DFT results

monoclinic GaIn<sub>5</sub>N<sub>3</sub>PAs<sub>2</sub> (No. 8) by MS-B86bl (remark: doubtful: it includes the strain energy of another functional's geometry) => ΔE<sub>mix</sub> vs. P31m In<sub>6</sub>N<sub>3</sub>PAs<sub>2</sub> and P31m Ga<sub>6</sub>N<sub>3</sub>PAs<sub>2</sub> -39.87 meV/atom